formula & space group & method & result \\
\hline
MnFeO2(OH)2 & P21, #4 & r²SCAN+U & average volume per atom 8.5 A^3/atom \\
NaSr2Bi7 & Cmmm & DFT-r2SCAN & calculated density 8.56 g/cm^3; energy relative to the most stable decomposition products 61 meV per atom; cohesion energy 2.50 eV/atom; electronic density of states at the Fermi level N(EF) 0.45 per eV per atom \\
Co2PtS3 & P42/mmc & r²SCAN+rVV10 fit to orders & paramagnetic Curie temperature θp by total-energy mapping of magnetic orders -803 K \\
Ba2SrPb2O7 & Cm, #8 & DFT-r2SCAN & average volume per atom 16.5 A^3/atom \\